Simulation summary

With r2SCAN on HSE06 geometries, we obtain for a Hf dopant on a Ga site in zinc blende gallium monoarsenide (charge 0, spin 1/2, about D2 symmetry, nucleus: As with 3 Ga at 2.45 to 2.46 Å and 1 Hf at 2.58 Å, 2.58 Å from the atom with the most spin, mean of 4 alike) (remark: another electronic state than HSE06's; the isotropic part lacks core polarization; in a test radical the isotropic part was over 25% off the all-electron value) a ⁷⁵As isotropic hyperfine coupling constant a_iso of -35.0 MHz and an axial hyperfine interaction parameter b for ⁷⁵As (where A∥ = a + 2b) of 2.27 MHz.